LDA run on Ca₂NI (P6₃/mmc, no. 194), neutral Ca vacancy, 32-atom host supercell finished: net spin magnetisation per cell = 0.000 μB, maximum local spin moment = 0.000 μB